- monoclinic hafnium oxide, tantalum–strontium complex (Ta_Hf–Sr_Hf), charge -2, spin 1/2, about C1 symmetry, nucleus: Ta with 7 O at 1.94 to 2.29 Å, part of the defect and with the most spin: DD-PBE0 on HSE06 geometries (remark: transition-metal guests' couplings missed their lab check; the orbital term is left out, and may be large; the isotropic part lacks core polarization) tantalum-181 axial hyperfine constant (A∥ − a)/2 -71.5 MHz